Formula  Space group  Method  E_form [eV atom⁻¹]
NbMo3  Fm-3m  PBEsol  -0.09